Simulation summary

Crystal & Case & Theory & Remark & Initial-state shift in Zn 2p core-electron binding energy (ΔCEBE) from its perfect-crystal value, for a single atom 1.5 Å from the defect center [eV] & Initial-state shift in Zn 2p core-electron binding energy (ΔCEBE) from its perfect-crystal value, for a single atom 2.4 Å from the defect center [eV] & Initial-state shift in Zn 2p core-electron binding energy (ΔCEBE) from its perfect-crystal value, for a single atom 2.6 Å from the defect center [eV] & Initial-state shift in Zn 2p core-electron binding energy (ΔCEBE) from its perfect-crystal value, for a single atom 2.7 Å from the defect center [eV] & Mean initial-state Zn 2p binding energy shift of 2 atoms at 3.4 Å from the defect centre, relative to the pristine crystal [eV] & Initial-state shift in Zn 2p core-electron binding energy (ΔCEBE) from its perfect-crystal value, for a single atom 3.6 Å from the defect center [eV] \\
\hline
zincite (OZn) & F–S defect pair (F$_{\mathrm{O}}$–S$_{\mathrm{O}}$), charge state +1 & r2SCAN & such values missed their lab check, which had only other elements & 1.37 & 0.87 & 0.92 & 0.93 & 0.78 & 0.87 \\